DFT results

PBEsol at r²SCAN's lattice predicts that Cu on Ga's site next to interstitial H in zinc-blende GaAs (space group F-43m) (charge -1, C3v symmetry, local vibrational mode: the highest of 2, mainly a stretch of As-H) (remark: rough, as the stretch pulls hard on its neighbours) has a harmonic mode frequency ω (64-site supercell, Brillouin zone sampled at one point) of 1939 1/cm.

r²SCAN+rVV10 predicts that an adsorbed molybdenum cluster of 5 atoms on clean α-MoO3(010) (lowest form found, unreacted with the surface) (remark: this method missed its lab check; an atom lies within the surface; includes a change of depth between the clusters; a larger cell may hold a lower, longer shape) has an E_frag (3 + 2 atoms, fragments adsorbed) of -0.98 eV.

optB88-vdW on rev-vdW-DF2 geometries predicts that an ordered monolayer of the carboxylic acid C12H25NO2 (R-COOH → RCOO* + ½ H2, R = 11-aminoundecyl) on unfunctionalized NiAl(110) (4.33 molecules per nm², 1 per cell) (remark: not checked against measurements; noisy by about 0.05 eV) has a WF of the uncoated surface of 4.89 eV.

RPBE-D3//r²SCAN+rVV10 gives H2O2 adsorption on fluorinated bixbyite Y2O3(111), bridging F coverage 3.1 nm⁻² (coverage 0.52 per nm², reacted: split into O2H (on Y) and H (on O), 1 O-H bond opened) (remark: not checked against measurements; other products may be lower) a reactive adsorption energy from the gas (negative if exothermic) of -1.85 eV.

DD-RSH-CAM gives iron substituting for cadmium in ordered Mg0.75Cd0.25Te (space group #215) (an ordered alloy) (remark: this method missed its lab check on levels) a 0–0 transition energy for electron capture starting from charge state +1 of 3.12 eV, a relaxation energy E_rel (electron capture, initial charge +1) of 0.28 eV, an average phonon energy ⟨ħω⟩ for electron trapping at a defect of charge +1 of 28 meV, a lower-bound Huang-Rhys factor for capture of an electron by the defect with charge +1 of 10.1, a classical activation energy for non-radiative electron capture by a centre of charge +1 of 7.12 eV and an Eem (radiative e⁻ capture, initial charge +1) of 2.84 eV.

r²SCAN+rVV10 predicts that the band of the Hf-O stretch of OH bonded to Hf (one mode per cell) at the reacting site after the step Hf-O-H* + AlMe3 → Hf-O-AlMe2* + CH4 (earlier: HfCl4 binds at O-H and loses Cl as HCl, then H2O replaces the grafted group's Cl with OH, releasing HCl (three times)) on SiO2(101) (α-cristobalite, 4.9 single silanols/nm²) (1.6 nm² cell) (remark: such values missed their lab check in r2SCAN+rVV10; the product may have lower forms; less sure, as it couples to atoms that were held) has a harmonic vibrational wavenumber ν̃ of 617 1/cm.

PW6B95-D3(BJ)//ωB97X-D3(BJ) gives the gas-phase abstraction Cu(P(CH3)3)Cp + NH2 → Cu(P(CH2)(CH3)2)Cp + NH3 (remark: the same calculation in ωB97M-V missed its lab check on transition metals' reaction enthalpies) a ΔH of reaction at 298 K of -30.8 kJ mol⁻¹.

DFT-r2SCAN predicts that O vacancy decorated with 2 H atoms near the amorphous HfO2/amorphous Al2O3 interface (0.1 Å into the amorphous Al2O3 from interface 1) (remark: one site in one model; shallow levels aren't counted; the passivant doesn't stay bonded at the defect; the defect moves or rebonds away from this site; a nearby site is lower; a lower state of another sort isn't counted; its depth differs with its charge) has a stable charge state at the VBM of amorphous HfO2 of 4 e and a stable charge state with the Fermi level at the conduction band minimum of a-HfO2 of 0.00 e.

rev-vdW-DF2 gives the reaction MoH2(EtCp)2* → MoH2(cyclo[C(CHCH3)CHCHCHCH])(EtCp)* + H* on Mo(110) precovered with 9.1 O per nm² (1.75 nm² cell) (remark: this method missed its lab check on clean surfaces' barriers; an adsorbate's ring lies on the surface, and has nearly left its metal) an energy barrier for the surface reaction from the adsorbed initial state of 0.38 eV.

DFT-r2SCAN gives an O atom (bonded to 1 Ga and 2 Zn; 3.12 Å from the defect) at an O vacancy (charge +2; the missing O was bonded to 4 Zn; nearest metals Zn at 2.3 Å, Zn at 2.4 Å, Zn at 2.4 Å, Zn at 3.3 Å and Zn at 3.4 Å) in amorphous InGaZnO4 (remark: such values missed their lab check; a learned potential made the glass) a ¹⁷O quadrupolar coupling constant C_Q of 4.73 MHz and an electric field gradient asymmetry parameter of 0.14.

DFT-HSE06 predicts that the complex formed by chlorine substituting for oxygen and yttrium substituting for zirconium in monoclinic O2Zr (charge +1, spin 1/2, on the O site with 3 Zr at a mean 2.09 Å, about C1 symmetry, nucleus: Y with 6 O at 2.17 to 2.36 Å and 1 Cl at 2.74 Å, part of the defect, 3.76 Å from the atom with the most spin) (remark: this charge is never the stable one; the isotropic part lacks core polarization) has an A_iso(⁸⁹Y) of 0.32 MHz and an anisotropic ⁸⁹Y hyperfine parameter b (A∥ = a + 2b) of -0.05 MHz.

DFT-r2SCAN predicts that an In atom (bonded to 6 O; 3.66 Å from the defect) at an O vacancy holding one H (charge +1; as H on metal; the missing O was bonded to 1 In, 1 Ga and 1 Zn; nearest metals Ga at 1.7 Å, In at 2.0 Å, Zn at 3.2 Å, Ga at 3.2 Å and In at 3.7 Å) in amorphous In-Ga-Zn oxide (In:Ga:Zn = 3:2:1) (remark: not checked against measurements; a learned potential made the glass; includes a lasting rearrangement of the glass; without the cell's charged background, about 0.2 eV higher per unit of positive charge; with the core hole its sign may differ) has an initial-state In 1s core-level shift (CLS) from the mean In binding energy in the defect-free film of 0.01 eV and a change in the atom's initial-state In 1s binding energy on introducing the defect of 0.18 eV.